DFT results

Compound	Space group	System	Functional	Remark	Result
clinoenstatite-type MgGeO3	-	(001)-oriented surface, thickness t = 5.1 Å	vdW-DF2	-	electron affinity 4.1 eV
Sc2TaNbO8	P2, No. 3	substitutional Cd on the Sc site (site 1 of 2), 1-in-4 replacement	DFT-PBEsol	-	ΔE_sub 8.3 eV
MoSeTe	R3m, No. 160	-	PBE+D3(BJ)	-	elastic constant C13 21.42 GPa; elastic constant C33 62.18 GPa; elastic constant C44 24.82 GPa; ν_H 0.215
NaPt3B	P6/mmm, No. 191	neutral vacant B site, 30-atom simulation cell	DFT (LDA)	-	electronic density of states near the Fermi level (within about 0.4 eV) 0.361 states/eV per atom
LaPd2Sb2	P4/nmm, No. 129	(100)-oriented surface, thickness t = 4.6 Å	DFT-PBEsol	-	E_vac − E_F 4.3 eV
MgZnO2	P4/mmm, No. 123	neutral vacant Zn site, 32-atom simulation cell	HSE06+D3(BJ)	doubtful	total spin moment per cell 1.995 μ_B
calcite-type FeBO3	-	neutral O interstitial, 40-atom simulation cell	DFT-PBEsol	-	total spin moment per cell 0.000 μ_B; highest spin magnetic moment among all atomic sites 3.594 μ_B
In6Ga4P6Sb3As	Pm, No. 6	-	PET-MAD-S 1.6 (machine-learned potential)	-	polycrystalline shear modulus in the Voigt-Reuss-Hill approximation 29.99 GPa; E_VRH 76.92 GPa; maximum zone-centre vibrational frequency of the computational cell 349.9 cm-1; mixing enthalpy with respect to Cm In3Ga2P3As2 and Cm In3Ga2P3Sb2 -1.316 meV per atom